At the r2SCAN molecular dynamics level, the C primary knock-on atom (PKA) in hexagonal CSi (P6_3mc, hexagonal) (4H polytype, on one of the polytype's inequivalent sites, bonded to 4 Si, 192-atom cell at 0 K, kicked about 3° off [11-20], 36° from pointing at a bonded neighbour, on a line that passes 0.2 Å from the C atom 3.1 Å ahead) (remark: not checked against measurements) shows a TDE for any surviving defect of 19.7 eV and a threshold displacement energy for Frenkel pair formation (not necessarily involving the struck atom) of 19.7 eV. According to r2SCAN molecular dynamics, the O primary knock-on atom (PKA) in cubic MgO (Fm-3m, cubic) (6-fold coordinated by Mg, 184 atoms in the cell, 0 K, knock-on direction ≈3° from [110] and 44° from an outward bond vector, O atom 3.0 Å ahead and 0.2 Å off that line) (remark: this method missed its lab check in oxides) has a TDE for any surviving defect of 19.7 eV and a threshold displacement energy for Frenkel pair formation (not necessarily involving the struck atom) of 19.7 eV. According to r2SCAN molecular dynamics, the Si primary knock-on atom (PKA) in cubic Si (Fd-3m, cubic) (PKA coordinated by 4 Si, 144-atom supercell, 0 K, recoil direction [0.78 0.26 1], 25° from the direction to a bonded neighbor, impact parameter 0.9 Å with the Si atom 3.7 Å ahead) (remark: not checked against measurements; may be too low, as the damage wasn't relaxed) has a TDE for any surviving defect of 19.7 eV and a threshold displacement energy for Frenkel pair formation (not necessarily involving the struck atom) of 19.7 eV. At the r2SCAN molecular dynamics level, the Al primary knock-on atom (PKA) in hexagonal AlN (P6_3mc, hexagonal) (wurtzite phase, PKA bonded to 4 N, 192 atoms, T = 0 K, launched ~3° off [11-20] and 33° off the vector to a bonded neighbor, aimed to miss the Al atom 3.1 Å ahead by 0.2 Å) (remark: not checked against measurements) shows a TDE for any surviving defect of 59.0 eV and a threshold displacement energy for Frenkel pair formation (not necessarily involving the struck atom) of 59.0 eV. According to r2SCAN molecular dynamics, the N primary knock-on atom (PKA) in N4Si3 (β phase of Si3N4, site on a 3-fold axis coordinated by 3 Si, 182 atoms, T = 0 K, knock-on about 3° from the direction opposite one bonded neighbor, at 58° to a bond vector from the site and 92° to the c-axis, aimed 1.2 Å wide of the N atom 2.5 Å ahead) (remark: not checked against measurements) has a TDE for any surviving defect of 16.4 eV and a threshold displacement energy for Frenkel pair formation (not necessarily involving the struck atom) of 16.4 eV. According to r2SCAN molecular dynamics, the Ge primary knock-on atom (PKA) in cubic ordered Si0.5Ge0.5 (F-43m, cubic) (4-fold coordinated by Si, 144 atoms in the cell, 0 K, knock-on direction ≈3° from [100] and 52° from an outward bond vector, Si atom 4.2 Å ahead and 1.8 Å off that line) (remark: not checked against measurements) has a TDE for any surviving defect of 16.4 eV and a threshold displacement energy for Frenkel pair formation (not necessarily involving the struck atom) of 16.4 eV.